Simulation summary

formula; symmetry; theory; result
Na2ScInS4; P2/m, monoclinic; r2SCAN+SOC; "valence spin splitting 0.00 meV; valence spin splitting coefficient α 0.00 eV Å; conduction spin splitting 0.00 meV; conduction spin splitting coefficient α 0.00 eV Å"
Li3Ni3Sn2; R3m, rhombohedral; r²SCAN; "electrons per atom (filled shells, Ni 3d) 9.0; band centre from the Fermi level (filled shells, Ni 3d) -1.74 eV; electrons per atom (filled shells, Sn 5s) 1.5; band centre from the Fermi level (filled shells, Sn 5s) -8.17 eV; electrons per atom (filled shells, Sn 5p) 3.5; band centre from the Fermi level (filled shells, Sn 5p) -3.27 eV"
Ba2PuTiO6; Fm-3m, cubic; r2SCAN shifted to the HSE06 gap; "refractive index at long wavelengths 2.13; electronic permittivity 4.52; refractive index at 589 nm 2.19; Abbe number 23; onset of direct absorption at 1 per μm 3.60 eV; calculated onset above band gap 0.17 eV"
delta-Mg(BH4)2; -; r²SCAN; "mean Bader charge (Mg) 1.74 e; mean Bader charge (B) 1.78 e; mean Bader charge (H) -0.66 e"